DFT results

Calculations on As2 Mn2 Zn1 (P-3m1, No. 164) with PBE0 yield a formation energy of -0.37 eV/atom.
With r2SCAN0, we obtain for Cs2HgSn3S8 (P212121) a formation energy of -0.78 eV/atom.